{"formula": "Ti₅TaN₆", "sg": "C2/m", "case": "arsenic dissolved at low concentration", "xc": "DFT-r2SCAN", "solution energy of As on the N site [eV]": 3.52, "enthalpy of solution of As substituting for N at the solubility limit [eV]": 4.40, "ΔV per As-for-N substitution [Å3]": 14.7}
{"formula": "Ti₈N₅", "sg": "P4̄m2", "case": "arsenic dissolved at low concentration", "xc": "DFT-r2SCAN", "solution energy of As on the N site [eV]": 1.18, "enthalpy of solution of As substituting for N at the solubility limit [eV]": 3.43, "ΔV per As-for-N substitution [Å3]": 18.7}
{"formula": "Hf2InN", "sg": "P63/mmc", "case": "dilute As solute", "xc": "DFT-r2SCAN", "solution energy of As on the N site [eV]": 0.02, "enthalpy of solution of As substituting for N at the solubility limit [eV]": 2.18, "ΔV per As-for-N substitution [Å3]": 18.7}
{"formula": "Ti₂SiN", "sg": "P6₃/mmc", "case": "arsenic dissolved at low concentration", "xc": "DFT-r2SCAN", "solution energy of As on the N site [eV]": 2.65, "enthalpy of solution of As substituting for N at the solubility limit [eV]": 3.56, "ΔV per As-for-N substitution [Å3]": 16.6}
{"formula": "δ′-niobium nitride", "case": "arsenic dissolved at low concentration", "xc": "DFT-PBEsol", "solution energy of As on the N site [eV]": 3.75, "enthalpy of solution of As substituting for N at the solubility limit [eV]": 4.68, "ΔV per As-for-N substitution [Å3]": 13.8}